| Crystal | Symmetry | Case | Method | Remark | Substitution energy [eV] |
|---|---|---|---|---|---|
| Rh2FeHf3 | P4/mmm | Ag substituting for Rh (Ag_Rh), 1 in 8 | DFT-PBEsol | - | 1.96 |
| MnP-type PdSi | Pnma | Li substituting for Pd, 1 in 16 | DFT-HSE06 | doubtful: it includes the strain energy of another functional's geometry | 1.47 |
| Ba4LiSb3O12 | Im-3m | Sr substituting for Ba (Sr_Ba), 1 in 8 | DFT-PBEsol | - | 0.16 |
| Ga2In4As5Sb | P2 | Al substituting for In (Al_In), 1 in 8 | DFT-PBEsol | - | -0.37 |
| Rh3IrY2Ge4 | C222 | In substituting for Ge (In_Ge) (next to 1 Ge and 4 Rh), 1 in 12 | DFT-r2SCAN | - | 1.16 |
| BiGa3 | P4mm | In substituting for Bi (In_Bi), 1 in 8 | optB88-vdW | doubtful: it includes the strain energy of another functional's geometry | 0.07 |
| Hf3Si2 | P4/mbm | Y substituting for Hf (Y_Hf) (6-fold site), 1 in 18 | vdW-DF-cx | doubtful: it includes the strain energy of another functional's geometry | 0.59 |
| AlGa5Sb6 | Pmm2 | Zn substituting for Ga (Zn_Ga) (site 2 of 3), 1 in 10 | PET-OMat-S (machine-learned potential) | - | 0.28 |
| VMoO5 | P4/n | K substituting for Mo, 1 in 4 | DFT-r2SCAN | - | 5.19 |
| Cd2Mg2S3Te | R3m | I substituting for Te (I_Te), 1 in 4 | DFT-r2SCAN | doubtful | 0.77 |
| wurtzite-stannite HgCu2SiS4 | - | Sb substituting for S (Sb_S) (site 3 of 3), 1 in 16 | DFT-r2SCAN | - | 2.13 |
| FeF3 | I41/amd | Mn substituting for Fe, 1 in 8 | GAM | doubtful: it includes the strain energy of another functional's geometry | -0.67 |
| L21 AlCo2Nb | - | Na substituting for Nb (Na_Nb), 1 in 8 | DFT-PBEsol | - | 2.40 |
| GaV2C MAX phase | - | Au substituting for vanadium (Au_V), 1 in 16 | r²SCAN+rVV10 | - | 3.74 |
| Mg6Si2N | Fm-3m | Co substituting for Mg (Co_Mg), 1 in 48 | r²SCAN+rVV10 | doubtful | 1.37 |
| Pd8NbTi2 | P-1 | Au substituting for Pd (Au_Pd) (site 1 of 4), 1 in 24 | DFT-PBEsol | - | 0.18 |
| orthorhombic perovskite cadmium metastannate | - | Bi substituting for Sn (Bi_Sn), 1 in 8 | DFT-r2SCAN | - | 3.13 |
| GaIn7P6Sb2 | Cm | Hg substituting for In (Hg_In) (site 4 of 5), 1 in 14 | vdW-DF3-opt2 | doubtful: it includes the strain energy of another functional's geometry | 1.10 |
| TaYGe | I4/mmm | Nb substituting for Ta (Nb_Ta), 1 in 10 | optB88-vdW | doubtful: it includes the strain energy of another functional's geometry | -0.17 |
| magnesium germanium phosphide | I-42d | As substituting for Mg (As_Mg), 1 in 8 | r²SCAN+rVV10 | doubtful: it includes the strain energy of another functional's geometry | 3.29 |
| AuNi3Zr8 | C222 | Pt substituting for Ni (Pt_Ni) (site 1 of 3), 1 in 9 | DFT-r2SCAN | - | -1.66 |
| N-phase sodium niobium oxide | - | Hg substituting for Na (Hg_Na), 1 in 8 | MS-PBEl | doubtful: it includes the strain energy of another functional's geometry | 4.67 |
| Al5Ta4 | I4/mmm | Sn substituting for Al (Sn_Al) (next to 8 Al and 4 Ta), 1 in 15 | DFT-r2SCAN | - | 1.30 |
| Au3PdLa2Ge4 | P-4m2 | Al substituting for Ge (Al_Ge) (site 2 of 3), 1 in 16 | r²SCAN+SOC | doubtful: it includes the strain energy of another functional's geometry | -0.77 |